DFT results

HSE06 hybrid DFT gives the (F_i–O_C) defect complex in 4H-silicon carbide in P63mc (4H polytype, charge 0, spin 1/2, on the quasi-cubic site of C, about Cs symmetry, nucleus: Si with 4 C at 1.88 to 1.89 Å, 5.0 Å from the atom with the most spin, mean of 2 alike) (remark: the isotropic part lacks core polarization) a ²⁹Si HFC A_xx (principal value of smallest magnitude) of -22.6 MHz, a middle principal silicon-29 HFC value by magnitude of -22.7 MHz and a largest-magnitude principal value of the ²⁹Si hyperfine tensor of -25.1 MHz.

ωB97X-D3(BJ) (ωB97X-V for some structures) predicts that the gas-phase oxidative addition MoCp(CO)(NO) + CH4 → MoH(CH3)Cp(CO)(NO) has a 298 K reaction entropy at 1 bar of -149.7 J/(mol K) and a ΣZPE(products) − ΣZPE(reactants) of 3.1 kJ mol⁻¹.